{"compound": "(010) orthorhombic NbMo surface", "space_group": "Cmmm, No. 65", "system": "11.5 Å film", "method": "DFT (PBEsol)", "remark": "doubtful", "electronic density of states near the Fermi level (within about 0.2 eV) [states/eV per atom]": 0.862}
{"compound": "rhombohedral CsAsF₆ (caesium hexafluoroarsenate)", "space_group": "R-3, No. 148", "system": "(11-20) face, 11.1 Å film", "method": "DFT-LDA", "CBM depth below vacuum [eV]": 4.1}
{"compound": "(010) monoclinic In₃PAsSb surface", "space_group": "Cm, No. 8", "system": "8.9 Å film", "method": "r2SCAN meta-GGA", "ionization potential (IP) [eV]": 5.1}
{"compound": "TiCrSb₂", "system": "film with its surfaces parallel to the (10-10) planes, about 14 Å thick, with As for the outermost Sb", "method": "DFT-LDA", "work function [eV]": 4.8}
{"compound": "CoNiO4", "space_group": "P2/m", "system": "sheet, 3 layers", "method": "DFT (PBEsol)", "work function [eV]": 7.6}
{"compound": "monoclinic Sn₄S₅Se₃", "space_group": "Cm, No. 8", "method": "PBE+D3(BJ)", "cell volume per atom [A^3/atom]": 24}
{"compound": "Y3Sc3FeSbP", "space_group": "Pm", "method": "PET-OMat-S (machine-learned potential)", "ΔEf [eV per atom]": -0.6}
{"compound": "La2TiBiO6", "space_group": "R3", "system": "Sn substituting for Ti, 1 in 4", "method": "DFT (PBEsol)", "ΔE_sub [eV]": 4.6}
{"compound": "monoclinic BiSbSeTe₂", "space_group": "Cm, No. 8", "system": "iodine on the selenium site (3-fold site), 1 in 6", "method": "PBEsol+D3(BJ)", "remark": "doubtful: it includes the strain energy of another functional's geometry", "ΔE_sub [eV]": -0.2}
{"compound": "MnBi", "space_group": "P63/mmc", "system": "(10-10) surface, 7.5 Å film", "method": "DFT (PBE)", "work function [eV]": 4.3}
{"compound": "tetragonal Ti₂Rh₅Cu₂Al₅", "space_group": "P4mm, No. 99", "method": "optB88-vdW", "remark": "doubtful", "maximum atom-resolved spin moment [μB]": 0.156}
{"compound": "(110) tetragonal MnFeAl₂ surface", "space_group": "P4/mmm, No. 123", "system": "4.0 Å film", "method": "DFT (PBEsol)", "electronic density of states near the Fermi level (within about 0.2 eV) [states/eV per atom]": 0.739, "DOS spin polarization near EF [%]": -21.54, "maximum atom-resolved spin moment [μB]": 2.693}
{"compound": "B-tantalum(V) oxide", "method": "DFT (PBEsol)", "theoretical maximum bandgap in the neighbourhood of the Fermi energy [eV]": 3.093, "theoretical energy of the lowest unoccupied state relative to the highest occupied state [eV]": 3.093, "measured": "Ta2O5 (phase not stated): band gap = 3.9 eV"}
{"compound": "monoclinic LaGd₃O₆", "space_group": "Pm, No. 6", "system": "neutral gadolinium vacancy (site 2 of 3), 30-atom cell", "method": "r2SCAN meta-GGA", "total spin moment per cell [μB]": 57, "maximum atom-resolved spin moment [μB]": 6.835}
{"compound": "MnFe2O4", "space_group": "Fd-3m", "method": "DFT (PBEsol)", "maximum atom-resolved spin moment [μB]": 3.980, "measured": "ordered moment = 4.6 μB (spinel, for Mn, 4.2 K, tetrahedral A-site average, about 81% Mn, rest Fe, neutron diffraction)"}
{"compound": "MoNbS2Se2", "space_group": "P3m1", "method": "r²SCAN+D3(BJ)-ATM", "electronic density of states near the Fermi level (within about 0.4 eV) [states/eV per atom]": 0.369}
{"compound": "zinc-blende ZnS", "space_group": "F-43m", "system": "neutral Zn vacancy, 32-atom cell", "method": "DFT-LDA", "remark": "doubtful: the moment doesn't fit the electron count, so bands are partly filled on this k-mesh", "total spin moment per cell [μB]": 0.554, "maximum atom-resolved spin moment [μB]": 0.081}
{"compound": "tetragonal Sr₂ZrSnO₆", "space_group": "I4/m, No. 87", "system": "bismuth on the strontium site, 1 in 6", "method": "DFT (PBEsol)", "a-axis lattice constant [Å]": 5.710, "length of lattice vector c [Å]": 8.294, "average distance from the dopant site to its 8 nearest neighbors [Å]": 2.728, "per-atom volume change ΔV/V0 [%]": 0.097}
{"compound": "triclinic Hg₂MgZn₃Se₆", "space_group": "P1, No. 1", "method": "DFT (PBEsol)", "ΔEf [eV per atom]": -0.6}
{"compound": "monoclinic Ta₂SSe₃", "space_group": "Pm, No. 6", "method": "SCAN", "remark": "doubtful: it includes the strain energy of another functional's geometry", "ΔEf [eV per atom]": -0.9}
{"compound": "cubic C (carbon)", "space_group": "Fd-3m, No. 227", "system": "(110) face, 5.0 Å film, hydrogen-capped", "method": "r2SCAN meta-GGA", "CBM depth below vacuum [eV]": 0.8}
{"compound": "monoclinic Mg₂SeS", "space_group": "Cm, No. 8", "method": "PET-MAD-S 1.6 (machine-learned potential)", "VRH shear modulus G [GPa]": 18.33, "Hill Young's modulus EH [GPa]": 49.23, "alloy formation enthalpy from the P63mc parent compounds MgSe and MgS [meV atom⁻¹]": 2.529, "VRH Poisson's ratio": 0.343, "longitudinal sound velocity vl (polycrystalline) [km s⁻¹]": 5.322, "S-wave velocity of the polycrystalline material [km s⁻¹]": 2.602}
{"compound": "hexagonal WMoN₂", "space_group": "P6₃/mmc, No. 194", "system": "neutral antisite molybdenum on the tungsten sublattice, under +0.75% of biaxial strain in the (0001) plane (on the ordered crystal's own axes), 32-atom cell", "method": "DFT (PBEsol)", "electronic density of states near the Fermi level (within about 0.4 eV) [states/eV per atom]": 0.427}
{"compound": "rock-salt YBi", "space_group": "Fm-3m", "system": "(001) surface, 12.7 Å film", "method": "RPBE", "electronic density of states near the Fermi level (within about 0.2 eV) [states/eV per atom]": 0.126}